Task: estimate the r2SCAN+rVV10 result for CF2 adsorbed on bare Cu(111) (coverage 1.14 per nm², intact).
Answer: shortest bond from adsorbate C to surface Cu 1.99 Å and largest adsorption-induced change in C-F bond length 0.038 Å